DFT results

* LaPd$_{2}$Ge$_{2}$ [#139], at 2 GPa: DFT (PBE) relative volume variation -1.843 %
* Na$_{4}$IrO$_{4}$ [#87], at 15 GPa: DFT (PBEsol) relative volume variation -15.72 %
* ordered Mg$_{0.6}$Zn$_{0.4}$O [#139], at 5 GPa: DFT (PBE) relative volume variation -2.936 %
* WPF [#187], at 1 GPa: PBE+D3(BJ) relative volume variation -1.692 %
* YNbO$_{4}$ [#115], at 6 GPa: DFT (PBEsol) relative volume variation -3.097 %
* hcp Ru, at 8 GPa: DFT (PBEsol) relative volume variation -2.149 %
* NaAgB2Se4 [I422], at 2 GPa: DFT (PBEsol) relative volume variation -3.691 %
* SrSc$_{2}$SnO$_{6}$ [#155], at 4 GPa: DFT (PBE) relative volume variation -3.266 %